{"formula": "Sc5GeTe4", "sg": "I4/m", "xc": "r2SCAN meta-GGA", "length of lattice vector a [Å]": 9.248, "lattice constant c [Å]": 5.787, "density [g cm⁻³]": 5.420, "average nearest-neighbor distance [Å]": 2.774, "shortest interatomic distance d_min [Å]": 2.640}
{"formula": "ordered Hf0.5Zr0.5As0.5P0.5", "sg": "P-3m1", "case": "substitutional Ti on the Hf site (Ti_{Hf}), 1-in-8 replacement", "xc": "r2SCAN meta-GGA", "length of lattice vector a [Å]": 3.729, "lattice constant c [Å]": 12.60, "mean dopant–neighbour distance over the 6 closest atoms [Å]": 2.614, "volume change per atom [%]": -0.702}
{"formula": "wurtzite cadmium sulphide", "sg": "P6_3mc", "case": "substitutional Ge on the S site (Ge_{S}), 1-in-24 replacement", "xc": "r2SCAN meta-GGA", "length of lattice vector a [Å]": 4.153, "lattice constant c [Å]": 6.847, "mean dopant–neighbour distance over the 4 closest atoms [Å]": 2.659, "volume change per atom [%]": 0.680}
{"formula": "TaMo7N8", "sg": "Cm", "xc": "GGA-PBEsol", "length of lattice vector a [Å]": 9.880, "unit-cell parameter b [Å]": 5.693, "lattice constant c [Å]": 5.644}
{"formula": "NiCeSb2", "sg": "P4/nmm", "xc": "GGA-PBEsol", "length of lattice vector a [Å]": 4.331, "lattice constant c [Å]": 9.350, "density [g cm⁻³]": 8.376, "average nearest-neighbor distance [Å]": 2.813, "shortest interatomic distance d_min [Å]": 2.554}
{"formula": "TaMg2N3", "sg": "C2/m", "case": "substitutional Mo on the Ta site (Mo_{Ta}), 1-in-6 replacement", "xc": "r2SCAN meta-GGA", "length of lattice vector a [Å]": 5.346, "unit-cell parameter b [Å]": 9.240, "lattice constant c [Å]": 5.360, "mean dopant–neighbour distance over the 6 closest atoms [Å]": 2.111, "volume change per atom [%]": -0.047}
{"formula": "Ni2AuIn2", "sg": "P3m1", "xc": "r2SCAN meta-GGA", "length of lattice vector a [Å]": 4.309, "lattice constant c [Å]": 10.53}
{"formula": "SnGeTe3", "case": "Al substituting for Ge in a sheet, 1 in 6", "xc": "r2SCAN meta-GGA", "length of lattice vector a [Å]": 7.181, "vertical distance between the top and bottom atoms [Å]": 3.980, "mean dopant–neighbour distance over the 4 closest atoms [Å]": 2.557, "relative variation of the area per atom [%]": -0.041}